First-principles data

[G0W0 for the filled bands (from r2SCAN, with r2SCAN's spin-orbit coupling)] BaCu2S2 (I41/amd, tetragonal): computed electronic energy gap Eg in the G0W0 approximation = 2.56 eV, width of the uppermost valence-band manifold from G0W0 = 4.97 eV, computed G0W0 band gap minus upper valence band width = -2.41 eV [observed: BaCu2S2 (α, Pnma): band gap = 2.3 eV]